- Co:Hf0.5Zr0.5O2 in the non-polar Pbcn phase, with Co on 3.12% of cation sites and compensating V_O on 1.56% of O sites, zero stress, one Zr16Hf15CoO63 special quasirandom structure (SQS): r²SCAN (remark: not checked against measurements) total energy relative to the ferroelectric orthorhombic phase (Pca21) 79.2 meV per formula unit
- an extra Cu atom in amorphous SiO2 of low density, Fermi level at mid-gap: r²SCAN (remark: not checked against measurements; the glass is a bond-switching model) most stable charge state 1 e
- a-In-Ga-O (cation ratio In:Ga = 3:1), O atom (bonded to 2 In and 1 Ga; 3.37 Å from the defect) at an O vacancy holding one H (charge -1; as H on metal; the missing O was bonded to 1 In and 2 Ga; nearest metals Ga at 1.7 Å, Ga at 1.9 Å, In at 2.0 Å, In at 3.2 Å and Ga at 3.2 Å): LAK on r²SCAN geometries (remark: such values missed their lab check; a learned potential made the glass; it may ionize in a larger cell; metals trap two of the electrons, and in HSE06 such forms are almost never as stable as charge +1) oxygen-17 quadrupolar coupling C_Q 3.47 MHz
- P at the Σ7 (0001) twist grain boundary in hcp Ru, one solute atom per 1.33 nm²: RPBE (remark: only its sign in r2SCAN was checked against measurements) Rice-Wang embrittlement energy per solute atom, signed negative for embrittlers and positive for cohesion enhancers, solute not redistributed after cleavage -0.66 eV
- α-cristobalite SiO2(101) with 4.9 F per nm², after replacing 1.2 O per nm² by 2 F each, 1.63 nm² cell: HSE06//r²SCAN+rVV10 E_VBM − E_vac for the upper half of the slab -10.41 eV, conduction band edge of the slab's upper half on the absolute (vacuum) scale -2.10 eV
- bare Pt(111), tricarbonyl(trimethylenemethane)ruthenium adsorbed on a full inhibitor layer of ethanol (bound by EtOH → C2H5O* + ½ H2; 4.2 per nm²), less one molecule per cell,, 1.67 nm² cell: transition-state theory on r²SCAN+rVV10 (remark: not checked against measurements; with estimated vibrations) Arrhenius Ea for molecular desorption at 250 °C 0.67 eV, log₁₀ of the Arrhenius prefactor for desorption of the intact molecule, in s⁻¹, at 250 °C 17.6, log10 of the molecular desorption rate constant in s⁻¹ at 150 °C 9.6, log10 of the molecular desorption rate constant in s⁻¹ at 250 °C 11.1, log10 of the molecular desorption rate constant in s⁻¹ at 350 °C 12.1
- gas-phase reaction Pt(CO)3(SMe2) → Pt(CO)3 + Me2S: ωB97M-V//PBE0-D3(BJ) (remark: not checked against measurements) bond dissociation enthalpy, ΔH_298 36.3 kJ/mol, reaction Gibbs free energy at 298 K and 1 bar -7 kJ/mol, reaction Gibbs free energy at 500 K and 1 bar -39 kJ/mol, reaction Gibbs free energy at 700 K and 1 bar -71 kJ/mol
- InGaZnO4 (amorphous, low density, 5.53 g/cm³), O atom (bonded to 2 In and 2 Zn; 2.74 Å from the defect) at an O vacancy (charge 0; the missing O was bonded to 2 Ga and 3 Zn; nearest metals Zn at 1.7 Å, Ga at 1.7 Å, Ga at 2.3 Å, Zn at 2.4 Å and Zn at 2.5 Å): r²SCAN (remark: not checked against measurements; a learned potential made the glass; with the core hole its sign may differ) initial-state O 1s core-level binding energy shift relative to the O average in the defect-free film 0.50 eV, initial-state ΔBE(O 1s) vs. the same atom without the defect 0.32 eV